r²SCAN+rVV10 run on Mn2KSbTe in #107 finished: maximum altermagnetic spin splitting = 0.61 eV, mean altermagnetic band splitting = 0.255 eV, energy gain of the most stable altermagnetic configuration over the lowest non-altermagnetic one = 3.5 meV per magnetic atom
r²SCAN run on MnCaSrSb2 in #33 finished: maximum altermagnetic spin splitting = 0.13 eV, mean altermagnetic band splitting = 0.016 eV, energy gain of the most stable altermagnetic configuration over the lowest non-altermagnetic one = 10.6 meV per magnetic atom
r²SCAN run on Co2ZnRb2Se4 in #134 finished: maximum altermagnetic spin splitting = 0.52 eV, mean altermagnetic band splitting = 0.069 eV, energy gain of the most stable altermagnetic configuration over the lowest non-altermagnetic one = 0.6 meV per magnetic atom
r²SCAN+U run on CoF3 in I41/a finished: maximum altermagnetic spin splitting = 0.27 eV, mean altermagnetic band splitting = 0.057 eV, energy gain of the most stable altermagnetic configuration over the lowest non-altermagnetic one = 7.4 meV per magnetic atom
r²SCAN+U run on Fe2Mo3O8 in P63mc finished: maximum altermagnetic spin splitting = 0.04 eV, mean altermagnetic band splitting = 0.004 eV, energy gain of the most stable altermagnetic configuration over the lowest non-altermagnetic one = 0.0 meV per magnetic atom
r²SCAN+rVV10 run on FeBaON in #24 finished: maximum altermagnetic spin splitting = 0.26 eV, mean altermagnetic band splitting = 0.062 eV, energy gain of the most stable altermagnetic configuration over the lowest non-altermagnetic one = 44.1 meV per magnetic atom
r²SCAN run on MnAgF3 in #62 finished: maximum altermagnetic spin splitting = 0.02 eV, mean altermagnetic band splitting = 0.003 eV, energy gain of the most stable altermagnetic configuration over the lowest non-altermagnetic one = 13.1 meV per magnetic atom
r²SCAN+U run on MnFeVO5 in C2/c finished: maximum altermagnetic spin splitting = 0.49 eV, mean altermagnetic band splitting = 0.112 eV, energy gain of the most stable altermagnetic configuration over the lowest non-altermagnetic one = 13.0 meV per magnetic atom
r²SCAN+rVV10 run on Mn2Li2OS2 in #139 finished: maximum altermagnetic spin splitting = 1.43 eV, mean altermagnetic band splitting = 0.589 eV, energy gain of the most stable altermagnetic configuration over the lowest non-altermagnetic one = 0.7 meV per magnetic atom
r²SCAN run on CuNiTe2O8 in P21/c finished: maximum altermagnetic spin splitting = 0.23 eV, mean altermagnetic band splitting = 0.037 eV, energy gain of the most stable altermagnetic configuration over the lowest non-altermagnetic one = 1.4 meV per magnetic atom
r²SCAN run on Mn2CN2S in #187 finished: maximum altermagnetic spin splitting = 0.29 eV, mean altermagnetic band splitting = 0.068 eV, energy gain of the most stable altermagnetic configuration over the lowest non-altermagnetic one = 36.7 meV per magnetic atom
r²SCAN run on V3NF5 in #31 finished: maximum altermagnetic spin splitting = 0.14 eV, mean altermagnetic band splitting = 0.035 eV, energy gain of the most stable altermagnetic configuration over the lowest non-altermagnetic one = 1.6 meV per magnetic atom
r²SCAN+U run on MnLiCl3 in #182 finished: maximum altermagnetic spin splitting = 0.30 eV, mean altermagnetic band splitting = 0.046 eV, energy gain of the most stable altermagnetic configuration over the lowest non-altermagnetic one = 6.9 meV per magnetic atom
r²SCAN+rVV10 run on K3TaMn2P4 in Cm finished: maximum altermagnetic spin splitting = 1.10 eV, mean altermagnetic band splitting = 0.398 eV, energy gain of the most stable altermagnetic configuration over the lowest non-altermagnetic one = 0.1 meV per magnetic atom
r²SCAN+U+rVV10 run on beta-TiCl3 finished: maximum altermagnetic spin splitting = 0.02 eV, mean altermagnetic band splitting = 0.005 eV, energy gain of the most stable altermagnetic configuration over the lowest non-altermagnetic one = -0.1 meV per magnetic atom
r²SCAN run on Cu2O3 in #167 finished: maximum altermagnetic spin splitting = 0.40 eV, mean altermagnetic band splitting = 0.068 eV, energy gain of the most stable altermagnetic configuration over the lowest non-altermagnetic one = 23.6 meV per magnetic atom
r²SCAN run on MnGeP2 chalcopyrite finished: maximum altermagnetic spin splitting = 0.33 eV, mean altermagnetic band splitting = 0.044 eV, energy gain of the most stable altermagnetic configuration over the lowest non-altermagnetic one = 33.3 meV per magnetic atom
r²SCAN+rVV10 run on Mn2RbSbS in #107 finished: maximum altermagnetic spin splitting = 0.65 eV, mean altermagnetic band splitting = 0.293 eV, energy gain of the most stable altermagnetic configuration over the lowest non-altermagnetic one = 1.9 meV per magnetic atom
r²SCAN+U run on Mn2O5P in #15 finished: maximum altermagnetic spin splitting = 0.29 eV, mean altermagnetic band splitting = 0.068 eV, energy gain of the most stable altermagnetic configuration over the lowest non-altermagnetic one = 0.0 meV per magnetic atom
r²SCAN run on BaAuRuO5 in Cmcm finished: maximum altermagnetic spin splitting = 0.12 eV, mean altermagnetic band splitting = 0.016 eV, energy gain of the most stable altermagnetic configuration over the lowest non-altermagnetic one = 2.4 meV per magnetic atom
r²SCAN+U+rVV10 run on VBr3 in C2/c finished: maximum altermagnetic spin splitting = 0.16 eV, mean altermagnetic band splitting = 0.029 eV, energy gain of the most stable altermagnetic configuration over the lowest non-altermagnetic one = -0.4 meV per magnetic atom
r²SCAN+U run on MgMn2(BO3)2 in P21212 finished: maximum altermagnetic spin splitting = 0.36 eV, mean altermagnetic band splitting = 0.076 eV, energy gain of the most stable altermagnetic configuration over the lowest non-altermagnetic one = 0.5 meV per magnetic atom
r²SCAN run on CoAgCsF5 in #15 finished: maximum altermagnetic spin splitting = 0.19 eV, mean altermagnetic band splitting = 0.049 eV, energy gain of the most stable altermagnetic configuration over the lowest non-altermagnetic one = 1.4 meV per magnetic atom
r²SCAN+U run on Rh2O3(II)-type Fe2O3 in Pbcn finished: maximum altermagnetic spin splitting = 0.27 eV, mean altermagnetic band splitting = 0.043 eV, energy gain of the most stable altermagnetic configuration over the lowest non-altermagnetic one = 44.3 meV per magnetic atom